Simulation summary

Compound; Space group; System; Method; Result; experiment
half-Heusler TiPdSn; F-43m; -; PBEsol; "D_calc 7.871 g cm⁻³; average distance from each atom to its closest neighbor 2.654 Å; a-axis lattice constant 6.130 Å; average Ti-site bond length (4 nearest neighbors) 2.654 Å"; -
ZnTe; F-43m; at 1.5 GPa; LDA; m_e* 0.09 m_0; ZnTe (cubic, F-43m) at ambient pressure: electron mass 0.122 m_e
LaRhSi3; I4mm; -; PET-MAD-S 1.6 (machine-learned potential); formation energy from the elements -0.88 eV per atom; -
TiMoN; I-4m2; -; PBEsol; formation energy from the elements -0.95 eV per atom; -